r2SCAN meta-GGA run on cubic La5Ru3Ga2 (I2_13, cubic) finished: bulk modulus = 75 GPa
r2SCAN+rVV10 run on monoclinic C12H8CdN8 (C2/c, monoclinic) finished: bulk modulus = 17 GPa
r2SCAN meta-GGA run on monoclinic Hf2Mn3Si (C2/m, monoclinic) finished: bulk modulus = 111 GPa
r2SCAN meta-GGA run on orthorhombic Sc5Nb (Cmmm, orthorhombic) finished: bulk modulus = 64 GPa
r2SCAN+rVV10 run on monoclinic Y4Bi2AsP (P2/m, monoclinic) finished: bulk modulus = 73 GPa
r2SCAN meta-GGA run on monoclinic Sr2Cu2HfS5 (C2/m, monoclinic) finished: bulk modulus = 63 GPa
r2SCAN meta-GGA run on tetragonal Ca2AgZn4Si3 (P-4m2, tetragonal) finished: bulk modulus = 77 GPa
r2SCAN meta-GGA run on CaNi2Al9 (P6/mmm) finished: bulk modulus = 89 GPa
r2SCAN meta-GGA run on cubic Hf4BN3 (Pm-3m, cubic) finished: bulk modulus = 251 GPa
r2SCAN+U run on BiCo2F9 (C2) finished: bulk modulus = 24 GPa
r2SCAN meta-GGA run on MgIn2SnO6 (R3) finished: bulk modulus = 164 GPa
r2SCAN meta-GGA run on monoclinic Sc2Mo2C3 (C2/m, monoclinic) finished: bulk modulus = 168 GPa
r2SCAN meta-GGA run on monoclinic Hf3Ni4As4 (Pm, monoclinic) finished: bulk modulus = 150 GPa
r2SCAN meta-GGA run on tetragonal Nb3Mn3N (I4_1md, tetragonal) finished: bulk modulus = 156 GPa
r2SCAN meta-GGA run on tetragonal YMnGa6 (P4/mmm, tetragonal) finished: bulk modulus = 80 GPa
r2SCAN meta-GGA run on monoclinic Sc2Si9B36C (Cm, monoclinic) finished: bulk modulus = 173 GPa
r2SCAN+rVV10 run on orthorhombic gallium(I) tetrachloroaluminate (Pnna, orthorhombic) finished: bulk modulus = 16 GPa
r2SCAN meta-GGA run on tetragonal V2MnRu3 (P4/mmm, tetragonal) finished: bulk modulus = 223 GPa
r2SCAN meta-GGA run on monoclinic Y(SeO3)F (P2_1/c, monoclinic) finished: bulk modulus = 70 GPa
r2SCAN meta-GGA run on monoclinic Sc3Pd2Au2 (C2/m, monoclinic) finished: bulk modulus = 114 GPa
r2SCAN meta-GGA run on orthorhombic CuInZrSe2S (Cmcm, orthorhombic) finished: bulk modulus = 41 GPa
r2SCAN meta-GGA run on K2RuO3(OH)2 (P212121) finished: bulk modulus = 31 GPa
r2SCAN meta-GGA run on ZrNi4Sb (F-43m) finished: bulk modulus = 178 GPa
r2SCAN meta-GGA run on monoclinic Sc2ZrTiP4 (P2/m, monoclinic) finished: bulk modulus = 121 GPa
r2SCAN+rVV10 run on orthorhombic LaCrTe3 (Pnma, orthorhombic) finished: bulk modulus = 61 GPa
r2SCAN meta-GGA run on monoclinic BaAu3Si2 (C2/m, monoclinic) finished: bulk modulus = 78 GPa
r2SCAN meta-GGA run on tetragonal CaY2 (I4/mmm, tetragonal) finished: bulk modulus = 30 GPa
r2SCAN meta-GGA run on hexagonal WNiP2 (P6_3/mmc, hexagonal) finished: bulk modulus = 205 GPa
r2SCAN meta-GGA run on hexagonal LaNi3Zn2 (P6/mmm, hexagonal) finished: bulk modulus = 121 GPa
r2SCAN meta-GGA run on cubic Mg3CdS4 (P-43m, cubic) finished: bulk modulus = 60 GPa
r2SCAN meta-GGA run on tetragonal Sr4IrAu (P4/mmm, tetragonal) finished: bulk modulus = 35 GPa
r2SCAN meta-GGA run on triclinic Nb5O9 (P-1, triclinic) finished: bulk modulus = 194 GPa